{"formula": "LuZn2", "sg": "Imma", "case": "r2SCAN structure, axes a < b < c", "xc": "r2SCAN + spin-orbit coupling", "ρλ along the a axis at constant λ [×10⁻¹⁶ Ω m²]": 11.8, "b-axis ρ₀λ figure of merit in the constant-mean-free-path approximation [×10⁻¹⁶ Ω m²]": 13.5, "ρ₀λ product along c (constant mean free path approximation) [×10⁻¹⁶ Ω m²]": 17.4, "resistivity scaling figure of merit ρλ (constant-λ approximation, from orientation-averaged σ) [×10⁻¹⁶ Ω m²]": 13.9}
{"formula": "a-InGaZnO (In:Ga:Zn = 5:1:3)", "case": "In atom (bonded to 6 O at 2.10 to 2.31 Å), defect-free, quenched sample 3", "xc": "LAK on r2SCAN geometries", "remark": "such values missed their lab check, which had only other elements; a learned potential made the glass", "¹¹⁵In NQCC (C_Q) [MHz]": -225}